First-principles data

Compound	Symmetry	Functional	Remark	Net moment [μB per atom]	experiment
Pr2MgGeO6	R-3	DFT-HSE06	4f moments left out	0.00	-
Au3 Hf2 Pd1	#99	DFT-r2SCAN	-	0.00	-
Ir4 Li1 Th1	#216	DFT-r2SCAN	the magnetic order is undecided	0.09	-
Fe6 Ge1 V1	#160	DFT-r2SCAN	-	1.72	-
SmTi4N6	C2/m	DFT-r2SCAN	4f moments left out	0.00	-
Ga1 Mn1 Ni2	#139	DFT-r2SCAN	-	1.18	Ga1 Mn1 Ni2 (Fm-3m): saturation moment per atom = 1.05 μB
Bi2 Mg1 O6 Sn1	#146	DFT-r2SCAN	-	0.00	-
kyawthuite (BiSbO<sub>4</sub>)	#15	DFT-r2SCAN	-	0.00	-
Ni1 O6 Sb2	#136	r2SCAN+U	-	0.00	-
Bi2 Nd3 Se1	#164	r2SCAN+rVV10	4f moments left out	0.00	-
Ti4N3	Pm-3m	DFT-r2SCAN	-	0.17	-
ScFeAl	Cmcm	DFT-r2SCAN	-	0.53	-
Al2TeSe2	I41md	r2SCAN+rVV10	-	0.00	-
ScZr4S8	R-3m	DFT-r2SCAN	-	0.00	-
pyrochlore Mn<sub>2</sub>In<sub>2</sub>O<sub>7</sub>	-	DFT-r2SCAN	-	0.55	-
Hg1 S2 Zr1	#12	r2SCAN+rVV10	-	0.00	-
Mn2Ga3	P4132	DFT-r2SCAN	-	0.00	-
Hf1 Se10 Ti4	#12	r2SCAN+D4	-	0.00	-
Ba1 Ga2 S6 Si1	#1	r2SCAN+rVV10	-	0.00	-
Ag5 Au3	#65	DFT-r2SCAN	-	0.00	-
olivine Mg<sub>2</sub>SiO<sub>4</sub>	-	r2SCANh	-	0.00	-
Pd13Ge2	P-1	r2SCAN+rVV10	-	0.00	-
C2 F6	#12	rev-vdW-DF2	-	0.00	-
rock-salt PaC	-	DFT-PBEsol	-	0.00	-